DFT results

## ZnCuPdLa (R3m, no. 160), Zn-site Al (Al_Zn), substituted fraction x = 1/8
r2SCAN results
substitution energy E_sub: -0.4 eV

## MgCd3HgTe5 (Cm)
PET-OMat-S (machine-learned potential) results
lowest zone-center optical phonon frequency (negative if imaginary): 22.86 cm-1

## NaCl-type indium arsenide, In-site Pb (Pb_In), substituted fraction x = 1/16
r2SCAN results
remark: doubtful
substitution energy E_sub: 0.1 eV

## PdPtSi₄ (R3̄m, no. 166)
PBEsol results
formation enthalpy: -0.4 eV/atom

## PtSr₂I (P2₁/m, no. 11)
r2SCAN results
lattice constant a: 6.354 Å
cell parameter along the b axis: 4.533 Å
lattice parameter c: 9.306 Å
calculated density: 6.264 g/cm3
mean nearest-neighbour (NN) spacing: 3.151 Å
conventional unit cell angle β: 100.4 degrees

## Cd₃SSeTe (Cc, no. 9), (010) surface, 11.3 Å thick film
EV93 results
VBM depth below vacuum: 5.2 eV

## FeLaSi₂ (Cmcm, no. 63), (001) surface, 4.0 Å thick film
r2SCAN results
magnetization M: 0.5 μ_B/atom

## indium(III) chloride (InCl₃), In-site Y (Y_In) in a sheet, substituted fraction x = 1/8
mTASK results
VBM depth below vacuum: 8.9 eV

## TaIr7 (Fm-3m)
HSE06 results
N(E) within ~0.4 eV of E_F: 0.556 states/eV per atom

## W₂Nb₅ (I4/mmm, no. 139)
PBEsol results
incompressibility: 215 GPa

## W2ReMoSn2 (Cmcm)
HSE06 results
remark: doubtful: it includes the strain energy of another functional's geometry
formation enthalpy: 0.1 eV/atom

## Ca2PtPd3Si4 (C222), Bi substituting for Si (site 3 of 3), 1 in 12
PET-OMAD-S (machine-learned potential) results
substitution energy E_sub: 1.2 eV